Calculated properties

AuClF2 in Pnna; r²SCAN+rVV10; field gradient Vzz (Au): -11.0 ×10²¹ V/m²; field gradient's asymmetry (Au): 0.03; quadrupole coupling size (Au): 145 MHz; highest NQR line (Au): 72.8 MHz
Ba4TiN4 in P-1, substitutional Pm on the Ba site (PmBa), 2i Wyckoff site with reduced coordinates (0.21, 0.01, 0.06); r²SCAN with HSE06 band edges (remark: further charges may be stable; 4f levels left out); transition level above valence band (+1/0): 1.66 eV
ZnNiFe4O8 in R3m; r²SCAN; Curie temperature: 410 K; spin wave stiffness: 144 meV Å²; exchange stiffness: 4.7 pJ/m; vs measured: Zn0.5Ni0.5Fe2O4 (alloy, spinel, Fd-3m): Curie temperature = 543 K (polycrystal, Mössbauer)
amorphous Sb24Ge5Se53.2Te17.8; a learned potential; mean coordination: 2.495
Ba2P in P-3m1; r²SCAN+rVV10; states at Fermi level: 0.28 per eV per atom; unenhanced Sommerfeld coefficient: 1.98 mJ/(mol K²)
copper dinitrate in P-1; r²SCAN+rVV10; rms displacement along one axis at 0 K (Cu): 0.046 Å; rms displacement along one axis at 0 K (N): 0.053 Å; rms displacement along one axis at 0 K (O): 0.064 Å
Ta2Co2Au in P4/mbm; r²SCAN+SOC; orbital moments (spins along c, Ta): -0.007 μB; orbital moments (spins along a, Ta): -0.006 μB
LiIrSn4 in I4/mcm; r²SCAN; quadrupole coupling size (Ir): 5.68 MHz; highest NQR line (Ir): 2.84 MHz
Ba4RhCl3 in P2/c; r²SCAN+rVV10; formation energy: -1.75 eV/atom
Ni3PtGe4 in Pm; r²SCAN; field gradient Vzz (Pt): 9.39 ×10²¹ V/m²; field gradient's asymmetry (Pt): 0.45
CaMnBr4 in C2/m; r²SCAN+SOC; orbital moments (spins along b, Mn): 0.012 μB; orbital moments (spins along [301], Mn): 0.013 μB
Ba2Ag3AuSb4 in P-4m2; r²SCAN+rVV10; field gradient Vzz (Au): -2.58 ×10²¹ V/m²; field gradient's asymmetry (Au): 0.00
hexagonal gallium monosulfide, hole transport; HSE06+SOC; Seebeck coefficient at 900 K (doping 1e+21 per cm³): 82 μV/K
CuHg2AlTe4 in Pmn21, substitutional F on the Te site (FTe), site 2a: 0 0.14 0.65; HSE06; transition level above valence band (+1/-1): 0.63 eV; transition level below conduction band (+1/-1): 0.38 eV
glassy arsenic-tellurium-selenium (17 at.% As, 30 at.% Te and 53 at.% Se); r²SCAN+rVV10; formation energy: 0.042 eV/atom
Sr6GaAl in I4/mmm; r²SCAN; states at the Fermi level: 0.38 per eV per atom